Computed values

Nb5In2Te2 in I4/mmm by DFT (PBEsol) -> density 8.31 g/cm³, states at Fermi level 0.80 per eV per atom
Ca$_{16}$YCu$_{31}$O$_{64}$ in #2 by r²SCAN+U -> density 4.99 g/cm³, energy above competing phases 17 meV/atom
Ni3Sb in Pm-3m by r2SCAN meta-GGA -> density 9.83 g/cm³, energy above competing phases 41 meV/atom, cohesive energy 4.21 eV/atom, states at Fermi level 1.04 per eV per atom
TlAgMgHgSe$_{4}$ in #82 by r2SCAN meta-GGA -> density 6.20 g/cm³, energy above competing phases 19 meV/atom, cohesive energy 2.70 eV/atom
In$_{2}$TiO$_{5}$ (indium titanate) in #62 by r²SCAN+rVV10 -> density 6.29 g/cm³, energy above competing phases -4 meV/atom, cohesive energy 5.52 eV/atom; vs experimental value: density 6.25 g/cm³ (measured density)
Ba4AgGa6AsSe10S6 in Pm by r2SCAN meta-GGA -> density 4.45 g/cm³, cohesive energy 3.83 eV/atom
HfInB in P-3m1 by r²SCAN+rVV10 -> density 10.42 g/cm³, energy above competing phases 90 meV/atom, cohesive energy 5.81 eV/atom, states at Fermi level 0.46 per eV per atom
Y$_{2}$SbO$_{2}$ in #139 by r2SCAN meta-GGA -> density 5.61 g/cm³, energy above competing phases -20 meV/atom, cohesive energy 6.27 eV/atom, states at Fermi level 0.13 per eV per atom
VReSi4 in Cmmm by r2SCAN meta-GGA -> density 7.64 g/cm³, energy above competing phases -11 meV/atom, cohesive energy 5.58 eV/atom, states at Fermi level 0.10 per eV per atom
CsCuP$_{2}$S$_{6}$ in #140, spin-paired calculation by r2SCAN meta-GGA -> density 2.26 g/cm³, cohesive energy 3.38 eV/atom
AuSbTe in #156 by r2SCAN meta-GGA -> density 9.63 g/cm³, energy above competing phases 56 meV/atom, cohesive energy 2.83 eV/atom, states at Fermi level 0.38 per eV per atom
Ca$_{3}$IrN in #62 by r2SCAN meta-GGA -> density 5.25 g/cm³, energy above competing phases 176 meV/atom, cohesive energy 4.18 eV/atom
Hf4Os7Ge6 in Im-3m by r2SCAN meta-GGA -> density 15.30 g/cm³, energy above competing phases -5 meV/atom, cohesive energy 6.70 eV/atom, states at Fermi level 0.04 per eV per atom
Ti2P3 in R-3m by r2SCAN meta-GGA -> density 3.73 g/cm³, energy above competing phases 112 meV/atom, cohesive energy 4.85 eV/atom, states at Fermi level 0.50 per eV per atom
BaPt$_{4}$ in #166 by r2SCAN meta-GGA -> density 15.42 g/cm³, energy above competing phases 1 meV/atom, cohesive energy 5.58 eV/atom, states at Fermi level 0.53 per eV per atom
La$_{2}$RhO$_{4}$ in #64 by r2SCAN meta-GGA -> density 7.22 g/cm³, cohesive energy 6.22 eV/atom
Ta$_{22}$TlGa$_{5}$SnC$_{16}$ in #160 by r2SCAN meta-GGA -> density 13.39 g/cm³, energy above competing phases 30 meV/atom, cohesive energy 7.63 eV/atom, states at Fermi level 0.30 per eV per atom
LaAuSn in #216 by r2SCAN meta-GGA -> density 8.93 g/cm³, energy above competing phases -77 meV/atom, cohesive energy 4.49 eV/atom
GaGeSe in #166 by r²SCAN+rVV10 -> density 5.09 g/cm³, energy above competing phases 8 meV/atom, cohesive energy 3.71 eV/atom
Co$_{16}$Ni$_{13}$ in #217 by r2SCAN meta-GGA -> density 9.02 g/cm³, energy above competing phases 98 meV/atom, cohesive energy 4.62 eV/atom, states at Fermi level 0.79 per eV per atom
BaAl$_{2}$ in #74 by r2SCAN meta-GGA -> density 3.89 g/cm³, cohesive energy 3.36 eV/atom, states at Fermi level 0.112 per eV per atom
Ni$_{6}$AuGe$_{2}$ in #164 by r2SCAN meta-GGA -> density 10.72 g/cm³, energy above competing phases 65 meV/atom, cohesive energy 4.50 eV/atom, states at Fermi level 0.68 per eV per atom
Mg2S2Cl3 in P-1 by r2SCAN meta-GGA -> density 1.95 g/cm³, energy above competing phases 77 meV/atom, cohesive energy 3.44 eV/atom
KAsS$_{2}$ in #148 by r²SCAN+rVV10 -> density 2.70 g/cm³, energy above competing phases 35 meV/atom, cohesive energy 3.28 eV/atom
AgIn$_{17}$Sb$_{6}$S$_{36}$ in #6 by HSEsol -> density 4.76 g/cm³
Cs$_{2}$Ba$_{25}$Ti$_{2}$O$_{28}$ in #99 by r²SCAN+rVV10 -> density 5.19 g/cm³, energy above competing phases 34 meV/atom, cohesive energy 5.35 eV/atom, states at Fermi level 0.10 per eV per atom
Cs$_{2}$Mg$_{2}$(NH$_{2}$)Br$_{5}$ in #38 by r²SCAN+rVV10 -> density 3.92 g/cm³, energy above competing phases -2 meV/atom, cohesive energy 3.38 eV/atom
ordered ReTe$_{0.75}$S$_{1.25}$ in #160 by r²SCAN+rVV10 -> density 8.76 g/cm³, energy above competing phases 38 meV/atom, cohesive energy 4.95 eV/atom
Ba$_{31}$CaTi$_{7}$SiN$_{32}$ in #1 by r²SCANh -> density 5.66 g/cm³, energy above competing phases 63 meV/atom
AgCu$_{2}$SbSe$_{4}$ in #121 by r²SCAN+rVV10 -> density 5.87 g/cm³, energy above competing phases 25 meV/atom, cohesive energy 3.30 eV/atom, states at Fermi level 0.05 per eV per atom
Ba$_{6}$Pt$_{2}$Se in #12 by r²SCAN+rVV10 -> density 5.14 g/cm³, energy above competing phases 73 meV/atom, cohesive energy 4.06 eV/atom, states at Fermi level 0.73 per eV per atom
Rb$_{3}$Ac$_{2}$AuS$_{4}$ in #10 by r2SCAN meta-GGA -> density 4.96 g/cm³, energy above competing phases 19 meV/atom, cohesive energy 4.24 eV/atom